Simulation summary

Compound & Symmetry & Case & Method & Enthalpy of formation [eV per atom] \\
\hline
VWOs & P-3m1 & - & r2SCAN meta-GGA & -0.1 \\
CoTi2S4 & Fd-3m, cubic & - & DFT (PBEsol) & -1.2 \\
lithium orthoniobate (Li3NbO4) & P6_3/mmc, hexagonal & - & DFT-LDA & -2.7 \\
Ca5Mn4O10 & C2, monoclinic & - & r2SCAN+U & -2.7 \\
Gd2AsF3 & P-3m1, trigonal & - & r2SCAN meta-GGA & -3.4 \\
YCoIrGa2 & P4/nmm, tetragonal & - & DFT (PBE) & -0.6 \\
BaSr2Ti2O7 & I4/mmm, tetragonal & NSP calculation & r2SCAN meta-GGA & -3.4 \\
MgTiN2 & I4_1/amd, tetragonal & NSP calculation & r2SCAN meta-GGA & -1.5 \\
Fe3Zn & Fm-3m & - & r2SCAN meta-GGA & 0.0 \\
AuCrS2 & R-3m & - & DFT (PBE) & -0.5 \\
Ni16Cu6Si7 & Fm-3m & no spin & r2SCAN meta-GGA & -0.3 \\
LaIrPt & P2_13, cubic & - & r2SCAN meta-GGA & -0.6 \\